Computed values

reaction MoH2Cp2* → MoH2(Cp)* + (Cp)* on Mo(111)
functional: r2SCAN+rVV10//rev-vdW-DF2
remark: the same calculation in rev-vdW-DF2 missed its lab check; the barrier may be far too high, as the path may not begin at the reactant's lowest pose; it probably has a faster way to split; no saddle, as the path falls straight to the products
highest energy on the proposed pathway, relative to the vapour-phase reactant: -4.42 eV